DFT results

Within DFT-PBE, monoclinic CrFe3 in C2/m is found to have a N(E) within ~0.4 eV of EF of 1.275 states/eV per atom and a max. atomic spin moment ms of 1.674 Bohr magnetons.